Calculated properties

the gas-phase ligand exchange TiCpCl3 + SiH3N(CH3)2 → Ti(N(CH3)2)CpCl2 + SiH3Cl | ωB97X-D3(BJ) | singlet TS entropy relative to isolated reactants (T = 298 K, p = 1 bar): -226.4 J/(mol K) | zero-point energy correction to the activation enthalpy from separated reactants (singlet pathway): 8.1 kJ/mol
LaAlO3 (amorphous), reaction La-O + H2 → La-H + H-O of one molecule with one La-O bond, lowest found in a search over such bonds | r2SCAN on r2SCAN+rVV10 geometries (remark: barely checked against measurements; a learned potential made the glass; probably about 0.2 eV too low, to judge by coupled cluster on molecules; the search is unsure in glasses with a metal; the attacked bond doesn't fully break) | E(TS) − E(free molecule) − E(empty glass): 0.40 eV
an extra Ir atom in amorphous SiO2 of ordinary density, built by bond switching, charge +3, Fermi level at mid-gap, mean over cells' lowest sites | HSE06 on r2SCAN geometries (remark: not checked against measurements; the glass is a bond-switching model) | solution energy referenced to the isolated Ir atom: 4.34 eV
tungsten silicide (space group I4/mmm, No. 139), sulfur trapped by the silicon vacancy, S next to 5 W and 9 Si | DFT-r2SCAN | S LVM energy (lowest of 3 modes, fixed host): 37 meV | ħω_2 of S in the frozen host (ω1 ≤ ω2 ≤ ω3): 37 meV | highest of the three localised-mode energies of sulfur (frozen host): 37 meV
cubic diamond (carbon), point defect N_i, net spin 0 μB at charge +1 and 1 μB at charge 0 | HISS | total mass-weighted distortion ΔQ (+1/0): 0.33 amu^½ Å | maximum displacement of any atom between the q = +1 and q = 0 geometries: 0.03 Å
amorphous In-Zn-O with In:Zn = 1:2, 14 O atoms (those within 4 Å of the defect) at an O vacancy holding one H (charge -1; as H on metal; the missing O was bonded to 2 In and 2 Zn; nearest metals Zn at 1.9 Å, In at 1.9 Å, Zn at 2.4 Å, In at 2.6 Å and Zn at 3.0 Å) | DFT-r2SCAN (remark: not checked against measurements; a learned potential made the glass; it may ionize in a larger cell; metals trap two of the electrons, and in HSE06 such forms are almost never as stable as charge +1; without the cell's charged background, about 0.2 eV higher per unit of positive charge) | mean O 1s binding energy shift in the initial-state approximation, relative to the same atoms without the defect: -0.05 eV
bare C54-TiSi2(001), Br atom (bonded to Ti, and to Ti of the surface; Br-Ti 2.52 Å, Br-surface Ti 2.58 Å; one of 2 alike) of intact adsorbed TiBr4, coverage 0.64 per nm² | r2SCAN ΔSCF on r2SCAN+rVV10 geometries (remark: its lab check passed, but had no case like this; the thin slab distorts; the surface is metastable, as it has a lower form; partly dissociated, with a bond stretched by over 18%) | binding energy of the Br 3d5/2 photoemission line (zero at the Fermi level, calibrated using one measured line): 69.45 eV
amorphous In-Zn oxide (In:Zn = 5:1), O atom (bonded to 4 In at 2.07 to 2.55 Å), defect-free, quenched sample 3 | DFT-r2SCAN (remark: such values missed their lab check; a learned potential made the glass) | oxygen-17 quadrupolar coupling C_Q: 3.53 MHz | quadrupolar asymmetry: 0.51
adsorbate-free Mo (110) facet, C atom (bonded to 4 C; one of 2 alike) of intact adsorbed 2,2,6,6-tetramethyl-3,5-heptanedione (enol), coverage 0.65 per nm² | r2SCAN on r2SCAN+rVV10 geometries | atoms-in-molecules (AIM) charge on C in the ground state: 0.10 e | Bader atomic charge q(C) in the core-hole final state, hole charge counted: -0.96 e | Bader electrons gained by the adsorbate upon core-hole creation (overestimates the charge transfer): 0.60 | highest minus lowest initial-state C 1s core-level shift (CLS) among like atoms: 0.17 eV
β-gallia (space group C2/m, No. 12), Hf_Ga-V_O pair, on the Ga site with 6 O neighbours at a mean 2.00 Å and the O site with 3 Ga neighbours at a mean 1.87 Å, net spin 1 μB at charge +2 and 0 μB at charge +1, in a metastable form at charge +2 | DFT-HSE06 (remark: one charge is never the lowest (negative U); the pair isn't bound at some charges) | transition level ε(2+/1+) measured from the VBM: 1.51 eV | transition level ε(2+/1+) measured down from the CBM: 2.70 eV
Hf0.5Zr0.5O2(001) thin-film capacitor (polar Pca2_1 phase) with TaC(001) electrodes at zero bias (short circuit), 8 cation planes thick, ordered alloy, rock-salt TaC strained to fit the film, abrupt single-domain model, polarization counted from cubic fluorite | TASK on r2SCAN+rVV10 geometries (remark: the same calculation in r2SCAN+rVV10 missed its lab check; the electrode is strained by up to 5.3%; includes any change in the interface's bonding) | change in electron barrier height on polarisation reversal (pointing away from the electrode minus towards it): 1.62 eV
the gas-phase protolysis TaBr5 + CH3CH(CH3)OH → Ta(CH3CH(CH3)O)Br4 + HBr | transition-state theory with Eckart tunneling on PW6B95-D3(BJ)//ωB97X-D3(BJ) (remark: the same calculation in ωB97M-V missed its lab check on rates; overstated, as the saddle lies below the reactants) | log₁₀ of the second-order rate constant (cm³ molecule⁻¹ s⁻¹) in the infinite-pressure limit at 100 °C: -13.8 | log₁₀ of the second-order rate constant (cm³ molecule⁻¹ s⁻¹) in the infinite-pressure limit at 200 °C: -14.2 | log₁₀ of the second-order rate constant (cm³ molecule⁻¹ s⁻¹) in the infinite-pressure limit at 300 °C: -14.4 | log₁₀ of the second-order rate constant (cm³ molecule⁻¹ s⁻¹) in the infinite-pressure limit at 400 °C: -14.5
θ-Al2O3 (space group C2/m), C migration by the interstitial mechanism, path: the lowest for long-range travel along one line, charge -2 | DFT-r2SCAN (remark: not checked against measurements) | migration energy barrier: 1.32 eV | activation volume for migration (positive when the barrier increases with pressure): -3.9 Å³ | dE_m/dε for in-plane biaxial strain, (001) plane (ε > 0 in tension): 121 meV/% | slope of the hopping barrier versus tensile strain for uniaxial loading along [100]: 119 meV/%
Q³ α-cristobalite SiO2(101) surface (4.9 SiOH nm⁻²), band of the bend of OH bonded to Si (the highest in wavenumber of 3 such; one mode per cell) at the reacting site after the step O-H* + SiPh(OMe)3 → O-SiPh(OMe)2* + MeOH, 1.6 nm² cell | DFT-PBEsol (remark: not checked against measurements; another conformer than in r2SCAN+rVV10; the product may have lower forms) | IIR per cell (E ⊥ surface): 7.6 km/mol
SiH3N(CH3)2* → SiH2N(CH3)2* + H* on Co-precovered, Si-terminated CoSi2(111) (5.4 Co/nm²), 1.12 nm² cell | harmonic transition-state theory on optB88-vdW//rev-vdW-DF2 (remark: the same calculation in rev-vdW-DF2 missed its lab check on clean surfaces' barriers; no saddle was found on the path; may be too fast, as any rise to the separated fragments isn't counted) | log10 of the fraction of gas-phase collisions with the surface that lead to reaction at 300 °C: 0.0
S-doped wurtzite ZnO (8.33% anion substitution), stress-free, Zn48O44S4 cell, single domain | DFT-PBEsol (remark: not checked against measurements) | stress-form piezoelectric constant (e33): 1.19 C m⁻² | stress-form piezoelectric constant (e31): -0.59 C m⁻² | stress-form piezoelectric constant (e15): -0.46 C m⁻² | e31,f: -1.17 C m⁻²
silver (100) surface, bare before adsorption, with 18.1 × 10¹⁴ O atoms/cm² adsorbed, reaction 1/2 O2(g) → O(surface), 1.33 nm² cell | r2SCAN+rVV10 (remark: this method missed its lab check; a rebuilt layer, which a real surface needn't reach; the slab may be too thin) | ΔEr averaged over coverage from 0 to this value: -0.56 eV | average reaction energy from 12.0 per nm² to this coverage: -0.43 eV
reaction CH2N* → HCN* + H* on Ru/Si-terminated CsCl-type RuSi(110) precovered with 14.4 Si per nm², 0.97 nm² cell | rev-vdW-DF2 (remark: this method missed its lab check on clean surfaces' barriers) | activation energy (Ea) relative to the adsorbed reactant state: 1.93 eV | transition-state destabilisation relative to the clean surface, both energies referenced to the gas (positive = less stable): 0.03 eV
a single Ag adatom on Au(111) under 3% of biaxial tension | transition-state theory on r2SCAN+rVV10 (remark: not checked against measurements) | rate constant k_hop(25 °C) per path, easiest direction: 4e+10 s⁻¹ | rate constant k_hop(100 °C) per path, easiest direction: 8.7e+10 s⁻¹
adsorbate-free W (110) facet, O atom (in CO; bonded to C, and to W of the surface) of the adsorbed product of the step Ni(CO)4 → Ni(CO)3* + CO*, coverage 0.88 per nm² | PBEsol ΔSCF on r2SCAN+rVV10 geometries (remark: its lab check passed, but had no case like this; the product may have lower forms) | binding energy of the O 1s photoemission line (zero at the Fermi level, calibrated using one measured line): 531.16 eV
the aqueous oxidation of the Si-H bond of SiH2(NH2)-H (a cluster model of hydrogen-rich nitride or polysilazane) by HO2⁻, 3 further explicit waters, etchant at 1 mol/L, multistep oxidation | PBE0-D3(BJ)/SMD//B3LYP-D4 (remark: this method missed its lab check; the change with temperature is unreliable; probably overstates the barrier, as another protonated group would leave first) | log₁₀(k_TST/s⁻¹) per bond (80 °C, [etchant] = 1 M): 3.3
amorphous 1:4:1 indium-gallium-zinc oxide, O atom (of a hydroxyl; neighbours Zn at 1.90 Å (which has 4 O), Zn at 1.95 Å (4 O), Ga at 2.26 Å (5 O); H at 1.005 Å; 1.01 Å from the defect) at interstitial H (charge +1; as a hydroxyl; nearest metals Ga at 2.3 Å, Zn at 2.4 Å, Zn at 2.4 Å, Ga at 2.7 Å and Ga at 3.0 Å), 1 eV broadening, energy scale calibrated to ZnO's measured peak | LAK with a full core hole on r2SCAN geometries (remark: not checked against measurements; a learned potential made the glass) | peak absorption cross section at the oxygen K edge (1st peak out of 4): 0.94 Mb | oxygen K-edge photoabsorption cross section at peak 2 of 4: 1.14 Mb | photoabsorption cross-section σ at the 3rd of 4 O K-edge peaks: 1.34 Mb | absolute height of the 4th of 4 oxygen K-edge XAS peaks: 0.48 Mb
extra hydrogen atom in an interstitial position near the boundary between HfO2 (amorphous) and WSe2 (monolayer), 5.6 Å into the amorphous HfO2 from interface 2, bonded to 1 O at charge +1, bonded to 3 Hf at charge -1 | TASK (remark: one site in one model; shallow levels aren't counted) | energetically favoured defect charge q throughout the energy gap of single-layer WSe2: 1 e
InGaZnO4 (space group P2/m), Si on Ga's site next to a vacancy of In, with its cations ordered, on the In site with 6 O neighbours at a mean 2.19 Å, net spin 1 μB at charge -1 and 0 μB at charge -2 | DD-r2SCAN (remark: such values missed their lab check) | vertical emission energy for radiative electron capture at charge state -1: 0.83 eV | vertical optical ionization energy, electron to the conduction band, initial charge state -2: 3.35 eV | vertical emission energy for radiative hole capture at charge state -2: 0.73 eV | vertical optical transition energy for hole ionization at q = -1: 3.25 eV
formation of Cl⁻ and neutral TiCl3(py) by DEA to TiCl4(py) in the gas phase, py: pyridine | ωB97M-V//ωB97X-D3(BJ) (remark: not checked against measurements) | thermodynamic threshold energy at 0 K: -0.78 eV
amorphous In-Zn oxide (In:Zn = 1:5), Zn atom (bonded to 4 O; 3.66 Å from the defect) (the higher in coupling of 2 such) at an O vacancy holding one H (charge -1; as H on metal; the missing O was bonded to 1 In and 3 Zn; nearest metals Zn at 1.9 Å, Zn at 2.0 Å, Zn at 2.1 Å, In at 2.6 Å and Zn at 3.1 Å) | LAK on r2SCAN geometries (remark: such values missed their lab check; a learned potential made the glass; metals trap two of the electrons, and in HSE06 such forms are almost never as stable as charge +1; the sign means little, as η is near 1) | nuclear quadrupole coupling constant C_Q of ⁶⁷Zn: -12.0 MHz
h-BN (space group P63/mmc), O on N's site next to a vacancy of B, at the measured lattice, charge -1, spin 1/2, about C2v symmetry, nucleus: N with 2 B at 1.39 to 1.40 Å, with the most spin, mean of 2 alike | r2SCAN on HSE06 geometries | quadrupolar coupling constant CQ for nitrogen-14: -0.79 MHz | local spin population from Voronoi analysis: 0.442 electrons
reaction Ni(iPr-dad)2(g) + 12 H2O2(g) → Ni(s) + 12 CO2(g) + 4 HCN(g) + 26 H2(g), iPr-dad: 1,4-diisopropyl-1,4-diazabutadiene | RPBE//rev-vdW-DF2 (remark: this method missed its lab check, putting depositions too far uphill) | reaction energy (electronic): -24.37 eV | ΔG at 200 °C with each gas at 1 bar: -47.32 eV | ΔG at 300 °C with each gas at 1 bar: -50.97 eV | ΔG at 400 °C with each gas at 1 bar: -54.66 eV
gas-phase oxidative addition of HBr to RhCl3 to form RhHBrCl3 | transition-state theory with Eckart tunneling on r2SCAN-D4//ωB97X-D3(BJ) (remark: the same calculation in ωB97M-V missed its lab check on rates; a ground state's spin is unsure; needs a change of spin, so may be far slower; may be far slower at low pressure; a path in another spin may be far faster) | log10 of the high-pressure-limit rate constant (cm³ molecule⁻¹ s⁻¹) for the triplet pathway at 100 °C: -16.7 | log10 of the high-pressure-limit rate constant (cm³ molecule⁻¹ s⁻¹) for the triplet pathway at 200 °C: -15.8 | log10 of the high-pressure-limit rate constant (cm³ molecule⁻¹ s⁻¹) for the triplet pathway at 300 °C: -15.1 | log10 of the high-pressure-limit rate constant (cm³ molecule⁻¹ s⁻¹) for the triplet pathway at 400 °C: -14.6
clean (110) surface of AlAs, band of the rock of CH3 bonded to C (mixed with the C-C stretch of CH3 bonded to C; the 3rd highest in wavenumber of 3 such; 3 modes per cell) at the reacting site after the step AsH2C(CH3)3(g) → AsHC(CH3)3* + H* (at two bonded surface atoms (bare Al and bare As)), 1.4 nm² cell | r2SCAN+rVV10 (remark: not checked against measurements; the product may have lower forms) | IIR per cell (E ⊥ surface): 0.2 km/mol
Al-site-doped AlP (F-43m) with 7.6×10²⁰ Zn atoms per cm³ (3.12% of that sublattice), periodic array of neutral dopants, at the undoped r2SCAN lattice, no spin-orbit coupling | LAK on r2SCAN geometries (remark: not checked against measurements) | Fermi level penetration into the valence band (rigid bands of the pure host, same hole density): 0.129 eV | g(EF) of the undoped host in the rigid-band model at equal hole concentration: 8.6e+21 per eV per cm³
N adatom on the Ir(111) surface with an initial Cl areal density of 7.8 nm⁻², 1.03 nm² cell | optB88-vdW//rev-vdW-DF2 (remark: the same calculation in rev-vdW-DF2 missed its lab check on clean surfaces; the layer rearranges into a higher form than its reference, and a lower one may exist; the search may have missed a lower arrangement of the layer) | ΔE_form (ref. NH3(g) and H2(g)): 1.57 eV | shift in adsorption energy vs. the clean surface (positive if weaker): 1.06 eV